First-principles data

crystal & case & functional & remark & thermodynamic threshold (T = 0 K) [eV] \\
\hline
gas-phase dissociative ionization e⁻ + SiMeCl2 → SiMeCl⁺ + Cl + 2 e⁻ & - & PBE0-D3(BJ)//ωB97X-D3(BJ) & not checked against measurements & 11.93 \\
gas-phase dissociative electron attachment e⁻ + SiMe(OMe)2 → SiMe(OMe) + OCH3⁻ & - & ωB97M-V//ωB97X-D3(BJ) & not checked against measurements & 1.67 \\
gas-phase ion-pair formation e⁻ + SnH2(NMe3) → SnH(NMe3)⁺ + H⁻ + e⁻ & - & B2GP-PLYP-D3(BJ)//ωB97X-D3(BJ) & not checked against measurements & 7.94 \\
gas-phase dissociative electron attachment e⁻ + GeCl2(NMe3) → GeCl(NMe3) + Cl⁻ & - & B2GP-PLYP-D3(BJ)//ωB97X-D3(BJ) & not checked against measurements & 0.64 \\
gas-phase DEA reaction SiHClBr2 + e⁻ → SiHClBr + Br⁻ & - & B2GP-PLYP-D3(BJ)//ωB97X-D3(BJ) & not checked against measurements & 0.64 \\
the gas-phase dissociative ionization e⁻ + BCl2(NMe3) → BCl(NMe3) + Cl⁺ + 2 e⁻ & - & ωB97M-V//ωB97X-D3(BJ) & not checked against measurements & 17.29 \\
loss of neutral H2O on electron ionization of gas-phase B(OH2) to leave B⁺ and 2 free electrons & - & B2GP-PLYP-D3(BJ)//ωB97X-D3(BJ) & not checked against measurements; the neutral has a lower form & 8.63 \\
gas-phase dissociative ionization e⁻ + Ir(C5Me5)(CO) → Ir(C5Me5) + CO⁺ + 2 e⁻ & - & PBE0-D3(BJ)//ωB97X-D3(BJ) & not checked against measurements; a ground state's spin is unsure & 17.09 \\
CuI⁺ formation from gas-phase CuI2 (e⁻ + CuI2 → CuI⁺ + I + 2e⁻) & - & r2SCAN-D4//ωB97X-D3(BJ) & not checked against measurements; the double hybrid and the other functionals disagree; includes a large, rough spin-orbit shift & 11.10 \\
the gas-phase dissociative electron attachment e⁻ + BCl2(NMe3) → BCl(NMe3) + Cl⁻ & - & r2SCAN-D4//ωB97X-D3(BJ) & not checked against measurements & 1.11 \\
gas-phase dissociative electron attachment e⁻ + SiMe(SH) → SiMe + SH⁻ & - & B2GP-PLYP-D3(BJ)//ωB97X-D3(BJ) & not checked against measurements & 1.57 \\
electron-induced dipolar dissociation of gaseous TeO3 into O⁻ and TeO2⁺ & - & r2SCAN-D4//ωB97X-D3(BJ) & not checked against measurements & 11.16 \\
gas-phase electron-impact dissociative ionization CH2BrI + e⁻ → Br⁺ + CH2I + 2e⁻ & - & PBE0-D3(BJ)//ωB97X-D3(BJ) & - & 14.46 \\
gas-phase electron-impact dissociative ionization InHCl + e⁻ → H⁺ + InCl + 2e⁻ & - & B2GP-PLYP-D3(BJ)//ωB97X-D3(BJ) & not checked against measurements & 14.21 \\
gas-phase DEA reaction CH3OO + e⁻ → OCH3 + O⁻ & parent molecule: methylperoxyl radical & B2GP-PLYP-D3(BJ)//ωB97X-D3(BJ) & not checked against measurements & 1.08 \\
gas-phase dissociative electron attachment e⁻ + LaH(vinyl)2 → LaH(vinyl)⁻ + C2H3 & - & B2GP-PLYP-D3(BJ)//ωB97X-D3(BJ) & not checked against measurements & 2.74 \\